First-principles data

With r2SCAN+U, we obtain for MgFeIrO₆ in P3̄1c a ρλ along the worst axis of 44.5 ×10⁻¹⁶ Ω m² and a charge-current spin polarization Pj of -82 %.
Calculations on FeNi₂Zn in Cmmm with DFT (r2SCAN) yield a ρλ along the worst axis of 11.7 ×10⁻¹⁶ Ω m² and a charge-current spin polarization Pj of 74 %.
With r2SCAN+rVV10, we obtain for Y₄SnTe₃ in Cmmm a ρλ along the worst axis of 22.0 ×10⁻¹⁶ Ω m².
Calculations on Au₃Zn₄ in Immm with DFT (r2SCAN) yield a ρλ along the worst axis of 12.5 ×10⁻¹⁶ Ω m².